Calculated properties

According to PBEsol, Hf$_{0.5}$Zr$_{0.5}$O$_2$ (Pca2₁) doped with Ti at 12.5% of the cation sublattice (Hf$_{14}$Zr$_{14}$Ti$_4$O$_{64}$ SQS supercell, one configuration, matched to the polar phase's (001) plane at -2% biaxial strain, own lowest-energy orientation) (remark: not checked against measurements) has a smallest pseudocubic lattice constant of 4.892 Å, an intermediate axis length of the pseudocubic unit cell of 5.121 Å and a longest pseudocubic lattice parameter of 5.243 Å.